{"formula": "Y₂RuAl", "sg": "P4/mmm, #123", "xc": "DFT (r2SCAN)", "interband imaginary permittivity ε″ at 3 eV": 16, "interband imaginary permittivity ε″ at 5 eV": 7.8}
{"formula": "Mg₅Ga₂Bi", "sg": "I4/mcm, #140", "xc": "DFT (r2SCAN)", "interband imaginary permittivity ε″ at 3 eV": 17, "interband imaginary permittivity ε″ at 5 eV": 3.6}
{"formula": "W₄Rh₅Zn", "sg": "P4/mmm, #123", "xc": "DFT (r2SCAN)", "interband imaginary permittivity ε″ at 3 eV": 22, "interband imaginary permittivity ε″ at 5 eV": 13}
{"formula": "Ca₂Au₃Zn₄Sn", "sg": "P4̄m2, #115", "xc": "DFT (r2SCAN)", "interband imaginary permittivity ε″ at 0.5 eV": 91, "interband imaginary permittivity ε″ at 0.75 eV": 44, "interband imaginary permittivity ε″ at 1 eV": 34, "interband imaginary permittivity ε″ at 1.25 eV": 27, "interband imaginary permittivity ε″ at 1.5 eV": 23, "interband imaginary permittivity ε″ at 2 eV": 19}
{"formula": "MgGaAl", "sg": "F4̄3m, #216", "xc": "DFT (r2SCAN)", "interband imaginary permittivity ε″ at 3 eV": 32, "interband imaginary permittivity ε″ at 5 eV": 3.7}
{"formula": "La₃Zn₈Ga₃", "sg": "C2/m, #12", "xc": "DFT (r2SCAN)", "interband imaginary permittivity ε″ at 3 eV": 12, "interband imaginary permittivity ε″ at 5 eV": 7.8}
{"formula": "Sc₅Mg₂Rh₂Ga", "sg": "P4/mbm, #127", "xc": "DFT (r2SCAN)", "interband imaginary permittivity ε″ at 3 eV": 12, "interband imaginary permittivity ε″ at 5 eV": 11}
{"formula": "LaNi₃Ge₂", "sg": "P6₃/mmc, #194", "xc": "DFT (r2SCAN)", "interband imaginary permittivity ε″ at 3 eV": 9.0, "interband imaginary permittivity ε″ at 5 eV": 7.7}
{"formula": "Ba₄BiTe₃", "sg": "Pm3̄m, #221", "xc": "r2SCAN+rVV10", "interband imaginary permittivity ε″ at 0.5 eV": 2.3, "interband imaginary permittivity ε″ at 0.75 eV": 0.34, "interband imaginary permittivity ε″ at 1 eV": 0.83, "interband imaginary permittivity ε″ at 1.25 eV": 1.1, "interband imaginary permittivity ε″ at 1.5 eV": 0.66, "interband imaginary permittivity ε″ at 2 eV": 1.6}
{"formula": "NbMnCo", "sg": "Imma, #74", "xc": "DFT (r2SCAN)", "interband imaginary permittivity ε″ at 3 eV": 23, "interband imaginary permittivity ε″ at 5 eV": 10}
{"formula": "SrAg2Ge2", "sg": "I4/mmm", "xc": "DFT (r2SCAN)", "interband imaginary permittivity ε″ at 3 eV": 12, "interband imaginary permittivity ε″ at 5 eV": 7.0}
{"formula": "BaCu₃Zn", "sg": "P2₁/m, #11", "xc": "DFT (r2SCAN)", "interband imaginary permittivity ε″ at 3 eV": 7.6, "interband imaginary permittivity ε″ at 5 eV": 4.1}
{"formula": "Y₃Ni₄Zn₂", "sg": "Amm2, #38", "xc": "DFT (r2SCAN)", "interband imaginary permittivity ε″ at 3 eV": 13, "interband imaginary permittivity ε″ at 5 eV": 5.1}
{"formula": "Ca₂Co₃Ir₂B₄", "sg": "Fmmm, #69", "xc": "DFT (r2SCAN)", "interband imaginary permittivity ε″ at 3 eV": 11, "interband imaginary permittivity ε″ at 5 eV": 7.0}
{"formula": "KThCu₂P₂", "sg": "P3̄m1, #164", "xc": "DFT (r2SCAN)", "interband imaginary permittivity ε″ at 3 eV": 10, "interband imaginary permittivity ε″ at 5 eV": 6.0}
{"formula": "LuRhAl", "sg": "Pnma, #62", "xc": "DFT (r2SCAN)", "interband imaginary permittivity ε″ at 0.5 eV": 61, "interband imaginary permittivity ε″ at 0.75 eV": 43, "interband imaginary permittivity ε″ at 1 eV": 37, "interband imaginary permittivity ε″ at 1.25 eV": 33, "interband imaginary permittivity ε″ at 1.5 eV": 27, "interband imaginary permittivity ε″ at 2 eV": 15}